When SiGe (R3̄m) (+1.5% (0001) biaxial strain) is calculated with GFN1-xTB (tight binding), the strain energy is 4.959 meV atom⁻¹ and the mean in-plane stress (negative in compression) is 2.225 GPa.

When CsInBr₃ (Imm2) (-1.5% (001) biaxial strain) is calculated with SevenNet-0 (machine-learned potential), the strain energy is 0.946 meV atom⁻¹ and the mean in-plane stress (negative in compression) is -0.229 GPa.

When Sr₂TaNO₃ (Cmcm) (-1.2% (010) biaxial strain) is calculated with r2SCAN+rVV10, the strain energy is 3.781 meV atom⁻¹ and the mean in-plane stress (negative in compression) is -3.482 GPa.

We ran OFR2 on Mg₂Zn₂SeTe₃ (P4̄m2) (+2.25% [100]/[001] shear strain) and found that its strain energy is 0.927 meV atom⁻¹ and its shear stress component is 0.473 GPa.

We ran PET-MAD-S 1.6 (machine-learned potential) on Ga₂S₂Te (Cc) (uniaxial strain ε = -1.5% along [100]) and found that its strain energy is 0.957 meV atom⁻¹ and its uniaxial stress (+ tensile, − compressive) is -0.849 GPa.

We ran GFN1-xTB (tight binding) on Ga₂AlP₃ (P3m1) (-1% (0001) biaxial strain) and found that its strain energy is 2.135 meV atom⁻¹ and its mean in-plane stress (negative in compression) is -1.585 GPa.

We ran DFT-r2SCAN on RbK₃Na₄S₄ (I4mm) (+1.8% [100]/[001] shear strain) and found that its strain energy is 0.321 meV atom⁻¹ and its shear stress component is 0.217 GPa.

We ran DFT-PBEsol on Cs₂RbTlCl₄ (I4/mmm) (ε = +2% along [001], all other strain components zero) and found that its strain energy is 1.363 meV atom⁻¹ and its uniaxial stress (+ tensile, − compressive) is 0.638 GPa.

When Mg2Si (Fm-3m) (+1.5% biaxial strain in the (110) plane) is calculated with DFT-r2SCAN, the strain energy is 4.045 meV atom⁻¹ and the mean in-plane stress (negative in compression) is 1.980 GPa.

We ran DFT-PBEsol on 15R-ZnS (+1.5% (0001) biaxial strain) and found that its strain energy is 4.158 meV atom⁻¹ and its mean in-plane stress (negative in compression) is 2.267 GPa.

When anatase TiO2 (I41/amd) (+1.6% biaxial strain in the (001) plane) is calculated with DFT (LDA), the strain energy is 5.453 meV atom⁻¹ and the mean in-plane stress (negative in compression) is 5.067 GPa.

When YGaAl₂N₄ (Pmm2) (uniaxial strain ε = +2.4% along [010]) is calculated with DFT-r2SCAN, the strain energy is 2.795 meV atom⁻¹ and the uniaxial stress (+ tensile, − compressive) is 2.901 GPa.

We ran DFT-PBEsol on YScAlN₃ (P3m1) (uniaxial strain ε = +1.6% along [11̄00]) and found that its strain energy is 2.352 meV atom⁻¹ and its uniaxial stress (+ tensile, − compressive) is 4.233 GPa.

We ran PET-OMat-S (machine-learned potential) on InGaZnO₄ (R3m) (uniaxial strain ε = -1.5% along [112̄0]) and found that its strain energy is 1.336 meV atom⁻¹ and its uniaxial stress (+ tensile, − compressive) is -2.340 GPa.

We ran DFT (LDA) on Hf₂GeS₄Se₂ (Cm) (uniaxial strain ε = -1% along [010]) and found that its strain energy is 0.916 meV atom⁻¹ and its uniaxial stress (+ tensile, − compressive) is -1.213 GPa.

We ran MACE-MPA-0 (machine-learned potential) on LiSc₂NbO₆ (R3) (+4.5% (0001) biaxial strain) and found that its strain energy is 39.78 meV atom⁻¹ and its mean in-plane stress (negative in compression) is 11.19 GPa.